Computed values

Task: estimate the PBEsol ΔSCF on r2SCAN+rVV10 geometries result for an N atom (in C4H12NSi; bonded to H, C and Si; accepting an H bond from O) of the adsorbed product of the step O-H* + SiH2(NHtBu)2 → O-SiH2(NHtBu)* + tBuNH2 on non-crystalline SiO2 carrying 4.1 OH per nm² of surface (surface concentration Γ = 0.69 nm⁻²) (remark: its lab check passed, but had no case like this; one small patch, and a learned potential made the glass; the surface is metastable, as it has a lower form; the product may have lower forms).
Answer: N 1s BE (vs. E_vac of the adsorbate-free surface, one-point calibration to experiment) 404.34 eV

Q: What does transition-state theory on rev-vdW-DF2//r2SCAN+rVV10 give for the reaction O-H* + Ru(EtCp)2 → O-Ru(EtCp)* + EtCpH (Ru(EtCp)2 = bis(ethylcyclopentadienyl)ruthenium) at a full inhibitor layer of acetylacetone (enol) (bound by Hacac + OH* → C5H7O2* + H2O; 3.3 per nm²) on non-crystalline HfO2 with 6.7 surface OH groups per square nanometer (cell footprint 1.19 nm², gas pressure set to 10 Pa) (remark: not checked against measurements; a surface atom is drawn up, over an unknown barrier; one patch of a glass that a learned potential made; with estimated vibrations)?
A: The Arrhenius activation energy for product desorption into the gas phase at 250 °C is 0.65 eV and the decadic logarithm of the rate constant for release of the gaseous product from the surface in s⁻¹ at 250 °C is 12.4.

Task: estimate the rev-vdW-DF2 result for the reaction Mo(cyclo[C(CHCH3)CHCHCHCHCH])* → Mo* + cyclo[C(CHCH3)CHCHCHCHCH]* on Mo(110) (remark: this method missed its lab check; close to its periodic image, so may depend on the cell's size).
Answer: barrier height from the adsorbed reactant to the transition state 0.58 eV

Task: estimate the DFT-r2SCAN result for phosphorus on Si sites in the B20 CoSi(001) / Ti-terminated TiN(111) coincidence interface (interfacial solute density of one atom per 1.15 nm², 6:15 surface cells in coincidence at 0°, TiN side strained by 1.5% and -2.4%) (remark: not checked against measurements; an idealized interface, with no sites tried inside the TiN; the host has moments that may be an artifact; the interface was relaxed in a higher electronic state).
Answer: E_seg,min (from a substitutional site in bulk CoSi, negative if bound) -0.94 eV

Task: estimate the ωB97M-V/SMD//B3LYP-D4 result for the second transition state in the aqueous cleavage of the B-N bond of B(OH)2-NHB(NH2)2 (a cluster model of boron nitride) by HF (3 further explicit waters, etchant at 1 mol/L, associative path; at this point: B-N breaks).
Answer: Wiberg bond order between the central B and the leaving N 0.21, intrinsic atomic orbital partial charge on the central boron atom 0.99 e and partial charge on the leaving nitrogen from intrinsic atomic orbital analysis -0.79 e

Q: What does DFT-r2SCAN give for an O atom (bonded to 1 In, 1 Ga and 1 Zn at 1.95 to 2.10 Å) in a-In–Ga–Zn–O with cation ratio In:Ga:Zn = 4:2:3 (no defects, quench #2) (remark: such values missed their lab check; a learned potential made the glass)?
A: The C_Q(¹⁷O) is 5.18 MHz and the EFG asymmetry parameter η is 0.67.

Task: estimate the RPBE + a Boltzmann size-effect model result for B19 MoIr in Pmma (averaged over orientations, single crystal with fully diffuse surfaces) (remark: not checked against measurements; its bulk resistivity comes from a calculation that missed its lab check).
Answer: electrical resistivity as a 5 nm thin film at 295 K 19.0 micro-ohm cm, electrical resistivity as a 10 nm thin film at 295 K 15.3 micro-ohm cm, electrical resistivity as a 20 nm thin film at 295 K 13.4 micro-ohm cm and electrical resistivity as a 50 nm thin film at 295 K 12.3 micro-ohm cm

Task: estimate the harmonic transition-state theory on RPBE//rev-vdW-DF2 result for the reaction TiCl4* + Al* → TiCl3* + AlCl* on Al-terminated γ-TiAl(110) (remark: the saddle is only one stage's, and another may be higher; DFT didn't follow the whole path).
Answer: log10 of the forward rate coefficient in s⁻¹ per surface site at 200 °C, for unit coverages of the reactants 9.4, log10 of the forward rate coefficient in s⁻¹ per surface site at 300 °C, for unit coverages of the reactants 9.9 and log10 of the forward rate coefficient in s⁻¹ per surface site at 400 °C, for unit coverages of the reactants 10.3

Q: What does DFT-PBEsol give for gallium-doped Hf0.5Zr0.5O2, antipolar orthorhombic phase (Pbca), 6.25% of cation sites doped, 1.56% of oxygen sites vacant as compensation (on a (001) polar-phase template at +1% epitaxial strain, in its own energetically favored orientation, one Hf15Zr15Ga2O63 quasirandom configuration) (remark: not checked against measurements)?
A: The shortest cell edge in the pseudocubic setting is 4.961 Å, the length of the middle pseudocubic axis is 5.073 Å and the length of the longest pseudocubic cell edge is 5.288 Å.

Task: estimate the r2SCAN on r2SCAN+rVV10 geometries result for a surface N atom (bonded to H and 4 Ta; 0.3 Å above the adsorbate-free surface's top heavy atom) beside reacted HCOOH (split into CHO2 (on Ta) and H (on N)) on bare cubic TaN(100), distorted (coverage 0.65 per nm²) (remark: the thin slab distorts; the surface is metastable, as it has a lower form; other products may be lower).
Answer: ground-state Bader charge of N -1.55 e and final-state Bader charge of N, including the core-hole charge -1.39 e

Q: What does scalar-relativistic ωB97M-V give for an isolated pair of neutral Ar and Ti atoms (lowest electronic state found, spin-unrestricted) (remark: unlike r2SCAN's)?
A: The number of unpaired electrons (n_α − n_β) at r = 2.8 Å is 2 and the number of unpaired electrons (n_α − n_β) at r = 3 Å is 2.

Task: estimate the DD-r2SCAN result for interstitial O in zinc-blende GaAs in F-43m (in its lowest form at each charge).
Answer: transition level ε(−2/0) measured from the VBM 1.19 eV, d(E_T − E_V)/dp, 0/-2 level -17 meV/GPa and pressure dependence of the (0/-2) level depth below E_C, d(E_C − E_T)/dP 130 meV/GPa

Q: What does ωB97X-D3(BJ) give for gaseous SbH2(tBu) (name: (tert-butyl)dihydridoantimony)?
A: The Sb Hirshfeld charge is 0.18 e, the Hirshfeld charge on each terminal H atom bonded to the central Sb is -0.06 e and the t-butyl Hirshfeld charge is -0.05 e.

Q: What does r2SCAN molecular dynamics give for the recoil ejection of O from the surface of monolayer of MoS2, then modified (added O: 0.7 per nm²) (single trajectory, topmost O bonded to 1 surface S atom and given 4.231 eV of kinetic energy along the outward normal, 1.40 nm² supercell, T = 0 K)?
A: The peak retarding force on the recoiling oxygen atom is 5.99 eV/Å, the O rise at F_max is 0.35 Å, the exit angle relative to the surface normal as the oxygen breaks free is 0 deg, the lateral kinetic energy of the O atom as it clears the surface is 0.00 eV, the substrate kinetic energy as the oxygen atom escapes from the surface is 0.32 eV and the maximum displacement magnitude among slab atoms when the O recoil has just cleared the surface is 0.15 Å.

Task: estimate the DFT-r2SCAN result for a pair made of aluminum at the zirconium position and the hydrogen interstitial in ZrHfO4 in Pc, No. 7 (polar orthorhombic phase, Hf and Zr in alternate (001) planes, charge 0, C1 symmetry, atom: the defect's H, with 1 O and 1 Hf as neighbours) (remark: further local modes may be missing).
Answer: O–H–Hf bond angle 143 deg, d(H···O) to the closest acceptor that O–H points towards 1.84 Å, donor–acceptor distance d(O···O) for the closest acceptor faced by O–H 2.75 Å and O-H···O angle to the nearest acceptor that the O-H bond points toward 152 deg

Task: estimate the RPBE//rev-vdW-DF2 result for the reaction 1/2 [RhCl(CO)2]2(g) + 1/2 chd(g) → Rh(s) + 1/2 C6H6(g) + 2 CO(g) + HCl(g) (chd: 1,3-cyclohexadiene) (remark: this method missed its lab check, putting depositions too far uphill).
Answer: electronic energy change of the reaction, ΔE 1.53 eV, reaction Gibbs energy at 200 °C with all gaseous species at partial pressures of 1 bar -0.30 eV, reaction Gibbs energy at 300 °C with all gaseous species at partial pressures of 1 bar -0.64 eV and reaction Gibbs energy at 400 °C with all gaseous species at partial pressures of 1 bar -0.97 eV

Q: What does PBE0-D3(BJ)//ωB97X-D3(BJ) give for Sb(CF3)2⁻ formation through loss of neutral CF3 in DEA to gaseous Sb(CF3)3 (remark: not checked against measurements)?
A: The thermochemical threshold at 0 K is -0.15 eV.

Task: estimate the HSE06 (partly with r2SCAN force constants) + T-matrix and Boltzmann transport result for zirconium at the tin position in rutile SnO2 (neutral defects, 1 × 10²⁰ cm⁻³, directionally averaged) (remark: the same calculation in r2SCAN missed its lab check).
Answer: loss of lattice thermal conductivity (LTC) at room temperature 6.5 % and increase in inverse thermal conductivity at room temperature 1.4 m K/kW

Q: What does DFT-HSE06 give for RhTi2 in I4/mmm, No. 139 (remark: not checked against measurements)?
A: The G/A (ballistic) across (001) is 0.367 ×10¹⁵ S/m², the G/A (ballistic) across (100) is 0.569 ×10¹⁵ S/m², the G/A (ballistic) across (110) is 0.493 ×10¹⁵ S/m², the G/A (ballistic) across (101) is 0.549 ×10¹⁵ S/m², the G/A (ballistic) across (111) is 0.495 ×10¹⁵ S/m² and the orientation-averaged ballistic conductance per unit area is 0.480 ×10¹⁵ S/m².

Task: estimate the ωB97M-V//ωB97X-D3(BJ) result for gaseous FeCl2(CO)3 (name: tricarbonyldichloroiron) (remark: a ground state's spin is unsure).
Answer: cation relaxation energy (E_relaxed − E_neutral geometry) -0.38 eV and E(anion, optimized) − E(anion, neutral geometry) -1.07 eV

Q: What does ωB97M-V/SMD//B3LYP-D4 give for the aqueous reaction CH3C(O)OOH + H16OSi10 (SMILES O[SiH]1[SiH]2[SiH2][SiH]3[SiH2][SiH]([SiH2]2)[SiH2][SiH]1[SiH2]3) → CH3COOH + H16O2Si10 (SMILES O[Si]1(O)[SiH]2[SiH2][SiH]3[SiH2][SiH]([SiH2]2)[SiH2][SiH]1[SiH2]3) (purely implicit solvation in pure water, undissociated molecules at 1 M) (remark: checked against only a few measurements)?
A: The G(products) − G(reactants) at 25 °C is -435.8 kJ mol⁻¹ and the electronic reaction energy is -444.1 kJ mol⁻¹.

Q: What does LAK on r2SCAN geometries give for an O atom (neighbours Ga at 1.89 Å (which has 3 O), Zn at 1.99 Å (4 O), In at 2.16 Å (6 O), In at 2.39 Å (5 O); 3.27 Å from the defect) at an O vacancy (charge +1; the missing O was bonded to 1 In, 1 Ga and 1 Zn; nearest metals Ga at 1.7 Å, In at 2.2 Å, Zn at 3.0 Å, Zn at 3.4 Å and Zn at 3.8 Å) in amorphous InGaZnO4 with a low mass density of 5.24 g cm⁻³ (remark: a learned potential made the glass; this form is never the stable one in HSE06)?
A: The s-channel spin population in the atom's projector augmented-wave sphere is 0.003 electrons and the l = 1 projected spin population in the atom's PAW augmentation sphere is 0.054 electrons.

Task: estimate the PBE0-D3(BJ)//ωB97X-D3(BJ) result for the loss of OH from La(OH)3 to give La(OH)2 in the gas phase (remark: not checked against measurements).
Answer: bond dissociation energy at 0 K 4.99 eV

Task: estimate the transition-state theory on optB88-vdW//r2SCAN+rVV10 (no better than guessing on published processes) result for the initial uptake of MoCl5 after the inhibitor butanal (100 Pa; a layer with a one-molecule gap in each cell wherever it stays) on bare Mo(110) vs. AlN(0001), surface Al atoms ¾ NH2-capped and ¼ NH3-capped (precursor pressure at the surface 10 Pa) (remark: r2SCAN+rVV10 missed its lab check on sticking probabilities; first steps on ideal surfaces, not a film's selectivity; the limits are for a further step that takes 1 s or no time; this approach missed its lab check on selectivity; uptake on AlN is rough; uptake on Mo(110) is rough).
Answer: lower limit of log10 of the uptake-rate ratio Mo(110)/AlN at 250 °C 0.0, lower limit of log10 of the uptake-rate ratio Mo(110)/AlN at 400 °C -0.7, lower limit of log10 of the uptake-rate ratio Mo(110)/AlN at 550 °C -1.8, upper limit of the common logarithm of the uptake rate on Mo(110) divided by that on AlN, 250 °C 2.9, upper limit of the common logarithm of the uptake rate on Mo(110) divided by that on AlN, 400 °C 3.4 and upper limit of the common logarithm of the uptake rate on Mo(110) divided by that on AlN, 550 °C 3.6